Simulation summary

a free-standing (010) film of 6 cation layers cut from monoclinic (P21/c) HfO2 (with 1 × (O replaced by NH) on each face per 26 Å² cell) was studied in PBEsol on r²SCAN+rVV10 geometries (remark: not checked against measurements; sensitive to the arrangement of H), where its absolute vacuum-level difference between the two surfaces equals 0.00 eV.